First-principles data

r2SCAN+rVV10 predicts that Al5NiTi in P4/mmm has a N(E) within ~0.4 eV of E_F of 0.438 states/eV per atom. GGA-PBEsol predicts that a neutral Pd(Si) center (next to 4 Ni, 4 Pd and 1 Pt) in Ni2PdPtSi2 in P4mm (24-atom supercell) has a N(E) within ~0.4 eV of E_F of 0.496 states/eV per atom.